Formula, Case, Theory, Remark, net growth per cycle (GPC) of Mo at 300 °C [atoms/nm²], net growth per cycle (GPC) of Mo at 400 °C [atoms/nm²]
thermal ALD of Mo on Mo(110) using Mo(C6H6)(CO)3 and N2O, "doses: 10 Pa for 2 s then 100 Pa for 10 s, with 5 s purges", a mean-field microkinetic model on RPBE//rev-vdW-DF2 (worse than guessing on published processes), "this model missed its lab check; the model has no sink for the precursor's carbon, so any that stays limits growth; saturation is unsure, as dense layers rebuild the surface; unlimited, CVD-like growth from an endless supply of gas, with solid Mo2C favoured; the precursor alone deposits more if its residues can form a compound", 630, 120